Computed values

1. AlF3(01-12) [R-3c]/AlN(10-10) [P6_3mc] interface: r²SCAN+rVV10 work of separation 1.38 J/m², shortest distance across 1.75 Å, interface dipole 2.26 eV